Q: What does PBEsol give for TiOF [R-3m] ((0001) plane strained biaxially by -1%)?
A: The D(E) averaged from about 0.2 eV below to about 0.2 eV above E_F is 0.723 states/eV per atom, the electron spin polarization in an energy window around E_F is 96.42 %, the max. atomic spin moment m_s is 0.905 Bohr magnetons, the E_strained − E_unstrained is 1.535 meV per atom and the mean in-plane stress (negative in compression) is -2.249 GPa.

Task: estimate the PBEsol result for cubic TiSrO3 [Pm-3m] (under 2 GPa) (remark: doubtful).
Answer: lowest q = 0 optical phonon frequency ν_opt (minus sign if imaginary) 23.74 cm^-1

Task: estimate the GW (G₀W₀@LDA) result for HfZrO4 [P-4m2] (+0.5% biaxial strain in the (001) plane).
Answer: calculated band gap 6.0 eV

Task: estimate the r²SCAN result for WN [P63mc] (remark: doubtful).
Answer: average v_F 4.116 10⁵ m/s

Task: estimate the PBEsol result for AuPdTi2 [Pmm2].
Answer: atomic volume 16 A^3/atom

Task: estimate the PBEsol result for HgPbSe2 [P3m1].
Answer: a-axis lattice constant 4.345 angstrom, cell parameter along the c axis 8.129 angstrom, crystallographic density D_x 7.070 g/cc and mean NN distance 2.718 angstrom

Q: What does r²SCAN give for MnPtO4 [Cmmm] (remark: doubtful: it includes the strain energy of another functional's geometry)?
A: The formation enthalpy is -1.3 eV per atom.

Task: estimate the PBEsol+D3 result for HgMg2SeTe2 [I-4m2].
Answer: reciprocal of the direction-averaged inverse hole effective mass 0.259 m₀, Voigt–Reuss–Hill shear modulus 10.54 GPa, Hill Young's modulus E_H 29.23 GPa, single-crystal elastic constant C11 65.80 GPa and single-crystal elastic constant C12 34.38 GPa

Q: What does PBE give for rhombohedral NbKO3 [R3m]?
A: The CBM effective mass is 0.93 m₀.

Q: What does PBEsol give for Co2AgPd [P-6m2] (+1.6% uniaxial strain along [1-100])?
A: The calculated band gap is 0.0 eV.

Task: estimate the PBEsol result for a 2D slab of TiS3.
Answer: a-axis lattice constant 3.367 angstrom, lattice parameter b 4.903 angstrom, mean NN distance 2.244 angstrom and vertical height h between the lowest and highest atoms 5.634 angstrom

Task: estimate the PBE+D3(BJ) result for SnSSe [Cm] (+1.6% (001) biaxial strain, out-of-plane dimension fixed).
Answer: reciprocal of the direction-averaged inverse hole effective mass 0.608 m₀, E_strained − E_unstrained 5.187 meV per atom and mean in-plane stress (negative in compression) 2.132 GPa